Calculated properties

We ran r2SCAN meta-GGA on Ag3CuNi in Cm (external pressure of 4 GPa) and found that its DOS near E_F (about ±0.2 eV) is 0.402 states/eV per atom.
We ran SevenNet-0 (machine-learned potential) on PPdSr in P-6m2 and found that its bulk modulus K is 73 GPa.
We ran GGA-PBEsol on Fe2GaNi2 in R-3m and found that its isotropic aggregate V_S is 2.344 km/s and its Debye temperature Θ_D from the average sound velocity is 351.5 K.
We ran CHGNet 0.3.0 (machine-learned potential) on AlGe2Sb in I-42d (+0.8% biaxial strain in the (001) plane) (remark: doubtful: it relaxed to a cell whose proportions differ from the given one's by over 8%) and found that its atomic volume is 26.6 A^3/atom.
We ran HSE06 hybrid DFT on InPt2Zn in Pmm2 and found that its lowest q = 0 optical phonon frequency ν_opt (minus sign if imaginary) is 43.10 cm⁻¹.
We ran BEEF-vdW on Cd3MgSeTe3 in Amm2 and found that its calculated energy gap is 0.67 eV.
We ran r2SCAN+D3(BJ) on MgHg2Te3 in I-4m2 and found that its atomic volume is 34.3 A^3/atom.
When AuBr3 in R-3m is calculated with GGA-PBEsol, the DOS near E_F (about ±0.2 eV) is 0.447 states/eV per atom and the mean Fermi velocity ⟨v_F⟩ is 2.436 10⁵ m/s.
When MnPt5 in Cmmm (-1% biaxial strain in the (010) plane) is calculated with PET-OMat-S (machine-learned potential) (remark: without LO-TO splitting), the top zone-centre optical mode is 201 cm⁻¹.
When ordered Hf0.5Ti1.5N in Imma is calculated with HSE06 hybrid DFT, the atomic volume is 12.9 A^3/atom.
When Cu3Si in Pm-3m is calculated with vdW-DF-cx, the DOS near E_F (about ±0.2 eV) is 0.288 states/eV per atom, the mean Fermi velocity ⟨v_F⟩ is 9.716 10⁵ m/s and the relative energy vs. the I4/mmm polymorph is 3.36 meV/atom.
When Ta2TiCo9 in P-3m1 (+3% biaxial strain in the (0001) plane) is calculated with mBEEF, the DOS near E_F (about ±0.4 eV) is 0.784 states/eV per atom.
We ran GGA-PBEsol on Li2S3Si in Cc (remark: without LO-TO splitting) and found that its top zone-centre optical mode is 586 cm⁻¹.
When Ba2HgP2 in I4/mmm is calculated with PET-OMat-S (machine-learned potential), the heat of formation is -0.81 eV/atom.
We ran r2SCAN meta-GGA on GaN3ScY in P3m1 and found that its average electron effective mass is 0.38 m₀.
When Al3SbAs2 in I-4m2 is calculated with PET-OMat-S (machine-learned potential), the arithmetic mean of the Voigt and Reuss shear moduli is 34.39 GPa, the Young's modulus (Voigt–Reuss–Hill average) is 86.66 GPa, the c11 is 113.2 GPa, the c12 is 23.44 GPa, the c13 is 44.34 GPa and the c33 is 90.59 GPa.
We ran TASK on B2NP in Pmn2_1 (+5.4% shear deformation between [100] and [010]) (remark: doubtful: the gap is so narrow that the bands may be crossed or inverted) and found that its calculated minimum direct energy gap is 0.920 eV.
When BaCdO2 in P3121 is calculated with DFT-LDA (remark: doubtful), the hole conductivity effective mass (directional harmonic mean) is 4.080 m₀.
We ran GGA-PBEsol on InN4Sc2Y in Cmmm and found that its lowest q = 0 optical phonon frequency ν_opt (minus sign if imaginary) is 117.7 cm⁻¹.
We ran HSE06 hybrid DFT on C4Cr2SiTi in P3m1 and found that its calculated energy gap is 0.00 eV.
When EuSn2 in P-3m1 is calculated with GGA-PBEsol, the DOS near E_F (about ±0.4 eV) is 1.524 states/eV per atom, the spin polarisation near the Fermi level is 88.52 %, the highest phonon frequency at q = 0 for the cell used in the calculation is 158.6 cm⁻¹ and the largest single-site spin moment (m_max) is 6.862 μ_B.
We ran r2SCAN meta-GGA on InSiY2 in Amm2 and found that its DOS near E_F (about ±0.2 eV) is 0.629 states/eV per atom, its isotropically averaged Drude plasma energy is 3.337 eV and its directionally averaged resistivity–mean free path product is 18.71 10⁻¹⁶ Ω m².
When Ge2HfO8Zr in Cm is calculated with HSE03, the average electron effective mass is 0.61 m₀.
When ordered Sc0.5In0.5N in R-3m (external pressure of 3 GPa) is calculated with r2SCAN meta-GGA, the atomic volume is 11.9 A^3/atom.
When LaAuIn2Si in Imm2 is calculated with MS1 (remark: doubtful: it includes the strain energy of another functional's geometry), the heat of formation is -0.43 eV/atom.
When Al2Bi3In2P in P3m1 is calculated with GGA-PBEsol, the heat of formation is 0.05 eV/atom.
We ran HISS on CdO6PtSn2 in Cmmm (external pressure of 3 GPa) (remark: doubtful) and found that its calculated energy gap is 1.18 eV.
We ran GGA-PBEsol on CsF6I in R-3m and found that its c33 is 14.42 GPa, its c44 is 2.48 GPa and its Poisson's ratio (Voigt–Reuss–Hill average) is 0.347.
We ran r2SCAN+D3(BJ) on I6VZr in P-31m (remark: not the ground state) and found that its atomic volume is 38.0 A^3/atom.
We ran GGA-PBEsol on RhTi2 in Fd-3m (remark: without LO-TO splitting) and found that its top zone-centre optical mode is 451 cm⁻¹.
We ran r2SCAN meta-GGA on Hf2AlC in R-3m and found that its DOS near E_F (about ±0.2 eV) is 0.256 states/eV per atom, its mean Fermi velocity ⟨v_F⟩ is 6.052 10⁵ m/s, its isotropically averaged Drude plasma energy is 4.291 eV, its basal-plane Drude plasma energy ħω_p is 5.009 eV, its directionally averaged resistivity–mean free path product is 18.70 10⁻¹⁶ Ω m² and its resistivity–mean free path product in the basal plane is 13.77 10⁻¹⁶ Ω m².
When pyrochlore Y2Hf2O7 in Fd-3m is calculated with SevenNet-l3i5 (machine-learned potential), the atomic volume is 13.2 A^3/atom.